| formula | case | functional | remark | initial-state Bader charge of Zr (no core hole) [e] | Zr Bader charge (core-hole state, incl. hole charge) [e] |
|---|---|---|---|---|---|
| hydroxylated monoclinic ZrO2 (-111) facet with 4.5 μ-OH groups per nm² | surface Zr atom (bonded to 6 O, and to N of the adsorbate; 1.5 Å below the adsorbate-free surface's top heavy atom) beside reacted Hf(NEtMe)4 (turned into C12H33HfN4 (with H from the slab, on O and Zr)), coverage = 0.75/nm2 | r2SCAN on r2SCAN+rVV10 geometries | other products may be lower | 2.62 | 2.62 |